{"compound": "amorphous InGaZnO4", "system": "In atom (neighbours O at 2.12, 2.13, 2.16, 2.35 and 2.48 Å; H at 1.88 Å; nearest metal Ga at 3.08 Å; 1.88 Å from the defect) at interstitial H (charge -1; as H on metal; nearest metals In at 1.9 Å, Ga at 2.0 Å, Zn at 2.6 Å, Ga at 3.1 Å and Zn at 3.4 Å)", "method": "r²SCAN", "remark": "such values missed their lab check, which had only other elements; a learned potential made the glass; usually not the lowest form at this charge", "quadrupole coupling C_Q of ¹¹⁵In [MHz]": -121, "field-gradient asymmetry η": 0.45}
{"compound": "amorphous In-Ga-Zn-O (In:Ga:Zn = 2:2:1)", "system": "In atom (neighbours O at 2.11, 2.12, 2.17, 2.34 and 2.39 Å; H at 1.89 Å; nearest metal Zn at 2.94 Å; 1.89 Å from the defect) at interstitial H (charge -1; as H on metal; nearest metals In at 1.9 Å, In at 2.0 Å, In at 2.2 Å, Zn at 2.9 Å and Ga at 3.2 Å)", "method": "LAK on r2SCAN geometries", "remark": "such values missed their lab check, which had only other elements; a learned potential made the glass; usually not the lowest form at this charge", "quadrupole coupling C_Q of ¹¹⁵In [MHz]": -171, "field-gradient asymmetry η": 0.59}
{"compound": "amorphous In2O3", "system": "In atom (bonded to 4 O; to 5 O without the defect; 2.54 Å from the defect) at an O vacancy (charge +2; the missing O was bonded to 4 In; nearest metals In at 2.2 Å, In at 2.5 Å, In at 2.9 Å, In at 3.0 Å and In at 3.6 Å)", "method": "LAK on r2SCAN geometries", "remark": "such values missed their lab check, which had only other elements; a learned potential made the glass", "quadrupole coupling C_Q of ¹¹⁵In [MHz]": 324}
{"compound": "amorphous In-Ga-Zn oxide (In:Ga:Zn = 3:1:2)", "system": "In atom (neighbours O at 2.04, 2.05, 2.14 and 2.18 Å; nearest metal Ga at 3.06 Å; 3.31 Å from the defect) at an O vacancy (charge +2; the missing O was bonded to 2 In and 1 Ga; nearest metals Ga at 2.4 Å, In at 2.6 Å, Ga at 3.2 Å, In at 3.3 Å and Zn at 3.4 Å)", "method": "LAK on r2SCAN geometries", "remark": "such values missed their lab check, which had only other elements; a learned potential made the glass", "quadrupole coupling C_Q of ¹¹⁵In [MHz]": 341, "field-gradient asymmetry η": 0.71}
{"compound": "amorphous In-Ga-Zn-O (In:Ga:Zn = 5:1:3)", "system": "In atom (neighbours O at 1.99, 2.09, 2.15, 2.17 and 2.23 Å; nearest metal Zn at 2.93 Å; 2.33 Å from the defect) at an O vacancy (charge +2; the missing O was bonded to 3 In and 1 Zn; nearest metals In at 2.3 Å, In at 2.3 Å, Zn at 2.6 Å, In at 2.6 Å and In at 3.7 Å)", "method": "LAK on r2SCAN geometries", "remark": "such values missed their lab check, which had only other elements; a learned potential made the glass; the sign means little, as η is near 1", "quadrupole coupling C_Q of ¹¹⁵In [MHz]": -269, "field-gradient asymmetry η": 0.90}
{"compound": "amorphous In-Ga-Zn oxide (In:Ga:Zn = 5:1:6)", "system": "In atom (bonded to 7 O at 2.10 to 2.59 Å), defect-free, quenched sample 2", "method": "LAK on r2SCAN geometries", "remark": "such values missed their lab check, which had only other elements; a learned potential made the glass", "quadrupole coupling C_Q of ¹¹⁵In [MHz]": -184}
{"compound": "amorphous In-Ga-Zn oxide (In:Ga:Zn = 4:1:1)", "system": "In atom (bonded to 5 O and 1 H; to 5 O without the defect; 2.37 Å from the defect) at interstitial H (charge -1; as H on metal; nearest metals Zn at 1.7 Å, In at 2.3 Å, In at 2.4 Å, In at 2.5 Å and In at 3.0 Å)", "method": "r²SCAN", "remark": "such values missed their lab check, which had only other elements; a learned potential made the glass; usually not the lowest form at this charge; includes a lasting rearrangement of the glass", "quadrupole coupling C_Q of ¹¹⁵In [MHz]": -170, "field-gradient asymmetry η": 0.30}
{"compound": "amorphous InGaO_x (In/Ga = 3/1)", "system": "In atom (bonded to 5 O; 2.70 Å from the defect) at interstitial H (charge +1; as a hydroxyl; nearest metals In at 2.4 Å, Ga at 2.6 Å, In at 2.7 Å, In at 2.9 Å and Ga at 3.2 Å)", "method": "LAK on r2SCAN geometries", "remark": "such values missed their lab check, which had only other elements; a learned potential made the glass", "quadrupole coupling C_Q of ¹¹⁵In [MHz]": -350}
{"compound": "amorphous In-Ga-Zn-O (In:Ga:Zn = 2:3:1)", "system": "In atom (bonded to 5 O; 3.99 Å from the defect) at an O vacancy holding one H (charge +1; as H on metal; the missing O was bonded to 1 In and 2 Ga; nearest metals Ga at 1.7 Å, In at 2.0 Å, Ga at 2.8 Å, Ga at 2.9 Å and Ga at 3.3 Å)", "method": "LAK on r2SCAN geometries", "remark": "such values missed their lab check, which had only other elements; a learned potential made the glass", "quadrupole coupling C_Q of ¹¹⁵In [MHz]": 152}
{"compound": "amorphous InGaO_x (In/Ga = 1/5)", "system": "In atom (bonded to 6 O at 2.09 to 2.54 Å), pristine, quenched model 1", "method": "r2SCAN with semicore states", "remark": "such values missed their lab check, which had only other elements; a learned potential made the glass; the sign means little, as η is near 1", "quadrupole coupling C_Q of ¹¹⁵In [MHz]": -179}
{"compound": "amorphous In-Ga-Zn-O (In:Ga:Zn = 10:1:1)", "system": "In atom (neighbours O at 2.09, 2.12, 2.15, 2.23 and 2.34 Å; H at 1.86 Å; nearest metal In at 3.19 Å; 1.86 Å from the defect) at interstitial H (charge -1; as H on metal; nearest metals In at 1.9 Å, In at 2.2 Å, In at 2.5 Å, In at 3.4 Å and In at 3.6 Å)", "method": "HSE06 on r2SCAN geometries", "remark": "such values missed their lab check, which had only other elements; a learned potential made the glass; usually not the lowest form at this charge; includes a lasting rearrangement of the glass", "quadrupole coupling C_Q of ¹¹⁵In [MHz]": -202, "field-gradient asymmetry η": 0.77}
{"compound": "amorphous InZnO_x (In/Zn = 1/3)", "system": "In atom (bonded to 5 O at 2.07 to 2.22 Å), pristine, quenched model 1", "method": "r²SCAN", "remark": "such values missed their lab check, which had only other elements; a learned potential made the glass", "quadrupole coupling C_Q of ¹¹⁵In [MHz]": -152, "field-gradient asymmetry η": 0.31}
{"compound": "amorphous In-Ga-Zn-O (In:Ga:Zn = 2:1:1)", "system": "In atom (bonded to 5 O; to 6 O without the defect; 3.98 Å from the defect) at an O vacancy holding two H (charge 0; as two H on metals; the missing O was bonded to 3 In and 1 Zn; nearest metals In at 2.0 Å, In at 2.2 Å, In at 2.3 Å, Zn at 3.1 Å and Ga at 3.6 Å)", "method": "r²SCAN", "remark": "such values missed their lab check, which had only other elements; a learned potential made the glass", "quadrupole coupling C_Q of ¹¹⁵In [MHz]": 417, "field-gradient asymmetry η": 0.06}
{"compound": "amorphous InGaO_x (In/Ga = 1/1)", "system": "In atom (bonded to 4 O; to 5 O without the defect; 2.51 Å from the defect) at an O vacancy holding one H (charge +1; as H on metal; the missing O was bonded to 4 In; nearest metals In at 2.2 Å, In at 2.3 Å, In at 2.4 Å, In at 2.5 Å and In at 3.7 Å)", "method": "LAK on r2SCAN geometries", "remark": "such values missed their lab check, which had only other elements; a learned potential made the glass", "quadrupole coupling C_Q of ¹¹⁵In [MHz]": 365}
{"compound": "amorphous In-Ga-Zn oxide (In:Ga:Zn = 3:1:1)", "system": "In atom (bonded to 6 O; 3.71 Å from the defect) at an O vacancy (charge 0; the missing O was bonded to 2 In, 1 Ga and 1 Zn; nearest metals In at 1.4 Å, Ga at 1.7 Å, Zn at 2.5 Å, In at 2.5 Å and In at 3.7 Å)", "method": "HSE06 on r2SCAN geometries", "remark": "such values missed their lab check, which had only other elements; a learned potential made the glass", "quadrupole coupling C_Q of ¹¹⁵In [MHz]": -221}
{"compound": "amorphous In-Zn oxide (In:Zn = 1:5)", "system": "In atom (bonded to 5 O; to 6 O without the defect; 2.17 Å from the defect) at an O vacancy (charge 0; the missing O was bonded to 1 In and 3 Zn; nearest metals Zn at 1.7 Å, Zn at 1.8 Å, Zn at 2.1 Å, In at 2.2 Å and Zn at 2.9 Å)", "method": "LAK on r2SCAN geometries", "remark": "such values missed their lab check, which had only other elements; a learned potential made the glass; it may ionize in a larger cell; the sign means little, as η is near 1", "quadrupole coupling C_Q of ¹¹⁵In [MHz]": -133}